First-principles data

* Bi2OSe2 (P4/nmm), carriers: holes: PBEsol, with HSE06's band energies hole mobility along the highest-mobility axis (full matrix elements) 210 cm2/V·s, μ$_{p}$ in the basal plane of a uniaxial (tetragonal, trigonal or hexagonal) crystal 210 cm2/V·s, mobility of holes in the c direction for tetragonal, trigonal or hexagonal symmetry 2 cm2/V·s, density-of-states-mass-weighted hole mobility 220 cm2/V·s, hole momentum relaxation time 26 fs, p-type Seebeck coefficient magnitude predicted by that model for 10¹⁸ carriers/cm³ 500 μV K⁻¹
* GaAlSb2 (P3m1): r2SCAN+rVV10 largest eigenvalue of κ$_{lat}$ (r2SCAN, phonon BTE, T = 300 K) 29.85 W/m·K
* foordite (Nb$_{2}$O$_{6}$Sn): r²SCAN shear modulus G 59 GPa, E 150 GPa
* MgSb (Pbca), temperature: 300, bands: hse06, carriers: electrons, doping: 19: perturbation theory (r2SCAN) electronic contribution to the dielectric constant as entered in AMSET 12.4
* Gd2Ir3Zn (R-3m): r²SCAN ρ 14.72 g/cc, energy relative to competing phases 21 meV atom⁻¹, DOS(E$_{F}$) 0.62 per eV per atom
* (110) GeMn$_{2}$N$_{3}$ surface (Cmc2$_{1}$): r²SCAN γ$_{surf}$ 1.5 J m-2
* Hf$_{3}$MgS$_{6}$ (R$\bar{3}$): r2SCAN+rVV10 calculated bandgap energy 0.0 eV
* ordered Hf$_{0.5}$Zr$_{0.5}$Os (Fm$\bar{3}$m): r²SCAN bulk elastic modulus 229 GPa